According to DD-PBE0 on HSE06 geometries, Pt_Si in beta-trisilicon tetranitride (charge -1, spin 1/2, about C1 symmetry, nucleus: N with 2 Si at 1.71 to 1.72 Å and 1 Pt at 2.04 Å, 2.04 Å from the atom with the most spin) has an isotropic ¹⁴N hyperfine coupling a of 7.25 MHz, an axial ¹⁴N hyperfine coupling b (A∥ = a + 2b) of 1.95 MHz, a quadrupole coupling eQVzz/h of ¹⁴N of -3.71 MHz and a net spin on the atom (in its Voronoi cell) of 0.032 electrons.